Computed values

rhombohedral CaMg2Ag4Zn (R-3m)
functional: r²SCAN
formation energy per atom: -0.1 eV per atom

tetragonal Cs3Ge2Cl7 (I4/mmm)
functional: r2SCAN+rVV10
formation energy per atom: -1.7 eV per atom

Sc3ZnAl3Ge2 (P-62m)
functional: r²SCAN
formation energy per atom: -0.6 eV per atom

orthorhombic FrTlS (Pnma)
functional: r2SCAN+rVV10
formation energy per atom: -0.9 eV per atom

cubic Ba4As2Se (Fd-3m)
functional: r2SCAN+rVV10
formation energy per atom: -1.5 eV per atom

NdMn4Al8 (I4/mmm)
functional: r²SCAN
formation energy per atom: -0.4 eV per atom

Zr2Ru5Si3 (Cmc21)
functional: r²SCAN
formation energy per atom: -0.7 eV per atom

NiRhCu14 (Amm2)
functional: r²SCAN
formation energy per atom: 0.0 eV per atom

tetragonal Ti6FeZn (I4/mmm)
functional: r²SCAN
formation energy per atom: -0.1 eV per atom

Zr4NiPd (Cmmm)
functional: r²SCAN
formation energy per atom: -0.3 eV per atom

Ca2RhVO6 (P21/c)
functional: r²SCAN
formation energy per atom: -2.5 eV per atom

triclinic CeS2Cl5 (P1)
functional: r2SCAN+rVV10
formation energy per atom: -1.4 eV per atom